Calculated properties

hydroxylated monoclinic ZrO2(-111) surface (4.5 bridging OH/nm²), surface Zr atom (bonded to 6 O, and to O of the adsorbate; 1.6 Å below the adsorbate-free surface's top heavy atom) beside reacted BuPO3H2 (split into C4H10O3P (on Zr) and H (on O)), adsorbate coverage of 0.75 per nm² by r2SCAN+rVV10 (remark: other products may be lower) -> length of the shortest zirconium–oxygen bond 2.01 Å, maximum Zr–O bond length 2.30 Å, surface–adsorbate Zr–O bond length 2.52 Å